First-principles data

- TiHfN2 [P4/mmm]: r2SCAN area fraction of {001} facets in the Wulff shape 32.5 %
- ScZr3N [Pm-3m], (111) surface: r2SCAN γ_surf 1.72 J m⁻²
- PdNb8Ti7C16 [P-1]: r2SCAN formation energy from the elements -0.66 eV per atom
- Al3PtPd3Si [R3]: r2SCAN mass density 9.07 g/cm^3, energy above the convex hull of competing phases 18 meV per atom, atomization energy per atom 5.05 eV per atom, Fermi-level density of states 0.22 per eV per atom
- Y3IrO [Cmcm]: r2SCAN+rVV10 formation energy from the elements -1.70 eV per atom
- ZnCd2Se3 [Imm2]: r2SCAN+rVV10 atomic volume 26.3 Å³/atom
- Cu3SbS4(111) slab [P-43m], sites: 1: RPA, on RPBE's structures RPA adsorption energy of H -0.79 eV
- AlMgCa [Imma]: r2SCAN+rVV10 (remark: 74% if the elements aren't told apart) fraction of the Wulff shape covered by the predominant {hkl} family 27 %